compound, case, method, remark, Ga 2p core-level binding energy shift relative to the Ga average in the defect-free film [eV]
low-density amorphous InGaZnO4 (5.53 g/cm³), "Ga atom (with a share of the trapped electrons; neighbours O at 1.81, 1.83 and 1.97 Å; nearest metal Ga at 2.46 Å; 2.46 Å from the defect) at interstitial H (charge -1; as a hydroxyl; nearest metals Zn at 2.4 Å, Ga at 2.5 Å, In at 2.5 Å, In at 2.8 Å and Ga at 3.2 Å)", r²SCAN ΔSCF, "not checked against measurements; a learned potential made the glass; metals trap two of the electrons, and in HSE06 such forms are almost never as stable as charge +1; includes a lasting rearrangement of the glass; without the cell's charged background, about 0.2 eV higher per unit of positive charge", -0.23